DFT results

| Crystal | Space group | Functional | Remark | Formation energy [eV atom⁻¹] |
|---|---|---|---|---|
| Sr₂CoIrIn₄ | Amm2, no. 38 | PET-OMat-S (machine-learned potential) | - | -0.28 |
| Ca₂AgCd | Fm-3m, no. 225 | r2SCAN+SOC | - | -0.30 |
| Cu₂AlSi₂ | P-3m1, no. 164 | r2SCAN | - | 0.14 |
| Ag₃Cu₂In | P-6m2, no. 187 | PBEsol | - | 0.13 |
| Sr2SH2 | I4/mmm | N12 | - | -0.93 |
| NbIrGe | P-6m2, no. 187 | PBEsol | - | -0.60 |
| MgLaAgSi₂ | I-4m2, no. 119 | r2SCAN | - | -0.51 |
| AsSI | C2/m, no. 12 | HSE06+D3(BJ) | - | -0.38 |
| In4P2NSb | Pmm2 | PET-OMAD-S (machine-learned potential) | - | -0.02 |
| PtAg2Cu3 | P-6m2 | rSCAN | doubtful: it includes the strain energy of another functional's geometry | 0.04 |
| Ge₂PN₃ | P2₁, no. 4 | optB88-vdW | doubtful: it relaxed to a cell whose proportions differ from the given one's by over 8% | 0.15 |
| NbWV₂Si₄ | Pmm2, no. 25 | PBEsol | - | -0.31 |
| SrIn₂P₂ | P6₃/mmc, no. 194 | LDA | - | -0.67 |
| ordered ZnS₀.₂Se₀.₈ | R3m, no. 160 | r2SCAN+D3(BJ)-ATM+SOC | - | -0.87 |
| NiTeSe4 | P-1 | PBEsol | doubtful: it includes the strain energy of another functional's geometry | -0.04 |
| ordered SrBr₀.₇₅Cl₁.₂₅ | Pm, no. 6 | r2SCAN | - | -2.72 |
| CdSnTeO6 | P312 | SevenNet-l3i5 (machine-learned potential) | - | -1.25 |
| Zr₃CoNi₂Ga₃ | P-62m, no. 189 | PBEsol | - | -0.66 |
| La₃Y | Pm-3m, no. 221 | LDA | - | 0.01 |
| Cs₅F₄I | C2/m, no. 12 | PBEsol | - | -2.43 |
| AgCdSeF | P4/nmm | HSE06 | doubtful: it includes the strain energy of another functional's geometry | -0.97 |
| Cu2CrS4 | P-42m | rVV10 | - | -0.48 |
| La₂InGe | Fm-3m, no. 225 | r2SCAN | - | -0.62 |
| Ge₃Se₅O | P1, no. 1 | SevenNet-0 (machine-learned potential) | - | -0.41 |